DFT results

HSE06 run on B4 ZnO, vacancy–gallium complex (VZn–GaZn), charge 0, spin 1/2, about C1 symmetry, nucleus: Zn with 4 O at 1.94 to 2.00 Å, 2.0 Å from the atom with the most spin finished: ⁶⁷Zn electric quadrupole coupling e²qQ/h = 16.4 MHz, EFG asymmetry (V_xx − V_yy)/V_zz = 0.42, atomic spin population (Voronoi partitioning) = 0.005 electrons, site-projected net spin of s character (PAW sphere) = -0.005 electrons, N_p↑ − N_p↓ in the atom's PAW sphere = -0.006 electrons, d-orbital spin population in the atom's PAW sphere = 0.016 electrons
HSE06 run on 4H-SiC (P63mc), Zn on Si's site, 4H polytype, charge 0, spin 1, on the hexagonal site of Si, about Cs symmetry, nucleus: Zn with 4 C at 1.96 to 2.12 Å, part of the defect, 2.12 Å from the atom with the most spin finished: ⁶⁷Zn electric quadrupole coupling e²qQ/h = -42.9 MHz, EFG asymmetry (V_xx − V_yy)/V_zz = 0.17, atomic spin population (Voronoi partitioning) = 0.155 electrons, site-projected net spin of s character (PAW sphere) = -0.017 electrons, N_p↑ − N_p↓ in the atom's PAW sphere = 0.107 electrons, d-orbital spin population in the atom's PAW sphere = 0.059 electrons
PBEsol on HSE06 geometries run on InGaZnO4 (P2/m), oxygen–gallium divacancy (VO–VGa), Ga and Zn ordered in rows, charge 0, spin 1/2, on the O site with 2 Ga and 2 Zn at a mean 1.99 Å, about C1 symmetry, nucleus: Zn with 4 O at 1.96 to 1.99 Å, 1.99 Å from the atom with the most spin finished: ⁶⁷Zn electric quadrupole coupling e²qQ/h = 8.60 MHz, atomic spin population (Voronoi partitioning) = 0.018 electrons
r²SCAN on HSE06 geometries run on bixbyite In2O3 (Ia-3), Zn on In's site, charge 0, spin 1/2, on the In site with 6 O at a mean 2.19 Å, about C2 symmetry, nucleus: Zn with 6 O at 2.10 to 2.20 Å, part of the defect, 2.1 Å from the atom with the most spin (remark: a lower, rearranged state exists) finished: ⁶⁷Zn electric quadrupole coupling e²qQ/h = -3.75 MHz, atomic spin population (Voronoi partitioning) = 0.034 electrons
HSE06 run on wurtzite GaN (P6_3mc), zinc-for-gallium substitution (ZnGa), charge 0, spin 1/2, about Cs symmetry, nucleus: Zn with 4 N at 1.98 to 2.15 Å, part of the defect, 2.15 Å from the atom with the most spin finished: ⁶⁷Zn electric quadrupole coupling e²qQ/h = 39.2 MHz, EFG asymmetry (V_xx − V_yy)/V_zz = 0.00, atomic spin population (Voronoi partitioning) = 0.036 electrons, site-projected net spin of s character (PAW sphere) = -0.012 electrons, N_p↑ − N_p↓ in the atom's PAW sphere = 0.012 electrons, d-orbital spin population in the atom's PAW sphere = 0.040 electrons
HSE06 run on diamond cubic Si (Fd-3m), zinc substitutional (ZnSi), charge -1, spin 1/2, about Cs symmetry, nucleus: Zn with 4 Si at 2.35 to 2.50 Å, part of the defect, 2.5 Å from the atom with the most spin finished: ⁶⁷Zn electric quadrupole coupling e²qQ/h = 35.1 MHz, EFG asymmetry (V_xx − V_yy)/V_zz = 0.04, atomic spin population (Voronoi partitioning) = 0.129 electrons, site-projected net spin of s character (PAW sphere) = -0.002 electrons, N_p↑ − N_p↓ in the atom's PAW sphere = 0.058 electrons, d-orbital spin population in the atom's PAW sphere = 0.010 electrons